PBE gives neutral Ti on the Pt site (next to 1 Ge, 3 Si and 4 Ti) in rhombohedral Ti2Pt2GeSi in #160 (24-site supercell, all Δμ = 0 relative to the elemental phases) (remark: doubtful: it includes the strain energy of another functional's geometry) a ΔEf of 4.76 eV. PBE+rVV10L predicts that a neutral missing Sn atom (site 1 of 2) in trigonal Sn5SiGe6 in #157 (36-site supercell, all Δμ = 0 relative to the elemental phases) (remark: doubtful: it includes the strain energy of another functional's geometry) has a ΔEf of 1.75 eV. PBEsol gives a neutral missing Si atom (next to 3 Nb, 5 Si and 2 W) in orthorhombic NbW2Si6 in #21 (36-site supercell, all Δμ = 0 relative to the elemental phases) a ΔEf of 2.01 eV. PBEsol gives a neutral As vacancy in InGaPAs in I212121 (32-atom cell, from the pure elements) a ΔEf of 2.64 eV. PBE+D3(BJ) predicts that a neutral H interstitial in Ga4TeSeS2 in P3m1 (32-atom cell, from the pure elements) has a ΔEf of 1.69 eV. PET-OMat-S (machine-learned potential) predicts that a neutral Al-on-Sn antisite in Ti4Mo2AlSn in R-3m (32-atom cell, from the pure elements) has a ΔEf of -0.25 eV. PET-OMAD-S (machine-learned potential) gives a neutral Ga interstitial in monoclinic Ga3Al2P5 in #8 (30-site supercell, all Δμ = 0 relative to the elemental phases) a ΔEf of 2.66 eV. PBE gives a neutral missing Nb atom in beta-Nb2N (27-atom supercell, Nb-rich conditions) (remark: doubtful: it includes the strain energy of another functional's geometry) a ΔEf of 2.68 eV. SevenNet-l3i5 (machine-learned potential) gives a neutral interstitial O atom in orthorhombic Pd3Li3Al2 in #25 (32-site supercell, all Δμ = 0 relative to the elemental phases) a ΔEf of -4.22 eV. r2SCAN predicts that a neutral missing Ge atom (site 2 of 5) in monoclinic SiGe5N8 in #6 (28-site supercell, all Δμ = 0 relative to the elemental phases) (remark: doubtful: it includes the strain energy of another functional's geometry) has a ΔEf of 9.25 eV. rSCAN gives neutral Ti on the Y site (next to 1 Ge, 4 Si and 4 Ti) in tetragonal Y2Ti2GeSi in #99 (24-site supercell, all Δμ = 0 relative to the elemental phases) (remark: doubtful: it includes the strain energy of another functional's geometry) a ΔEf of 0.36 eV. PBEsol gives a neutral lattice vacancy (site 1 of 2) in 4H-Ge (32-atom supercell at -3% equibiaxial strain parallel to (0001), pure elements as reservoirs) (remark: doubtful: it includes the strain energy of another functional's geometry) a ΔEf of 1.92 eV.